Computed values

r2SCAN+rVV10 gives SiH2Cl2 adsorbed on GaN(10-10), with one OH on each top Ga and one H on each top N (coverage 1.01 per nm², intact) (remark: at best metastable, as a reacted form is lower in r2SCAN+rVV10) a d_min(Si_ads-O_surf) of 1.70 Å, a shortest hydrogen bond donated by surface O-H groups, H···Cl distance of 2.23 Å, a largest Si-Cl bond length change upon adsorption of 0.332 Å and a largest Si-H bond length change upon adsorption of -0.009 Å.